DFT results

Within PW91, the (100) surface plane of orthorhombic PtHfGe₂ (space group Pmn2₁) (7.6 Å film) is found to have a D(E) averaged from about 0.2 eV below to about 0.2 eV above E_F of 0.554 states/eV per atom. Within r²SCAN+rVV10, orthorhombic Ni₂Y₂Ge (space group Immm) is found to have a D(E) averaged from about 0.2 eV below to about 0.2 eV above E_F of 0.669 states/eV per atom.